DFT results

compound; symmetry; case; functional; result; expt.
Li7MgScHf6N12; C2; -; r²SCAN; "mass density 7.93 g/cm³; signed distance to the hull of all other phases (positive above) 14 meV atom⁻¹; E_coh 5.71 eV/atom"; -
GaZnCuNi; F-43m, no. 216; -; r²SCAN; "mass density 8.76 g/cm³; signed distance to the hull of all other phases (positive above) 55 meV atom⁻¹; E_coh 3.42 eV/atom; total density of states (TDOS) at E_F 0.32 per eV per atom"; -
Au4Ca5Ba6Si2; Amm2, no. 38; spin-paired calculation; r²SCAN; "mass density 5.27 g/cm³; E_coh 3.20 eV/atom; total density of states (TDOS) at E_F 0.399 per eV per atom"; -
BeAg8Pt19Ni8; P-3m1, no. 164; -; r²SCAN; "mass density 15.85 g/cm³; signed distance to the hull of all other phases (positive above) 55 meV atom⁻¹; E_coh 4.87 eV/atom; total density of states (TDOS) at E_F 0.61 per eV per atom"; -
gallium arsenate; C2221, no. 20; -; r²SCAN+rVV10; "mass density 4.12 g/cm³; signed distance to the hull of all other phases (positive above) 39 meV atom⁻¹; E_coh 4.58 eV/atom"; GaAsO4 (hexagonal, P3121): density 4.2 g/cm³
RbNaPbTiO4; R3; -; r²SCAN; "mass density 4.71 g/cm³; E_coh 4.85 eV/atom"; -
TiHf2SrN4; R-3m, no. 166; -; r²SCAN; "mass density 9.26 g/cm³; E_coh 6.52 eV/atom; total density of states (TDOS) at E_F 0.243 per eV per atom"; -
Ga3Rh4Ni; Pmmm, no. 47; -; r²SCAN; "mass density 10.65 g/cm³; signed distance to the hull of all other phases (positive above) 13 meV atom⁻¹; E_coh 4.95 eV/atom; total density of states (TDOS) at E_F 0.32 per eV per atom"; -
MgSrO2; P4/mmm, no. 123; -; r²SCAN+U; mass density 4.28 g/cm³; -
Os3Th4; I-43d, no. 220; -; r²SCAN; "mass density 14.36 g/cm³; E_coh 7.18 eV/atom; total density of states (TDOS) at E_F 0.21 per eV per atom"; -
Li3La3Sb4; I-43d; -; r²SCAN; "mass density 6.02 g/cm³; signed distance to the hull of all other phases (positive above) 190 meV atom⁻¹; E_coh 3.72 eV/atom"; -
NaCaBF4SO4; I-4m2, no. 119; -; r²SCAN+rVV10; "mass density 2.91 g/cm³; signed distance to the hull of all other phases (positive above) 41 meV atom⁻¹; E_coh 5.09 eV/atom"; -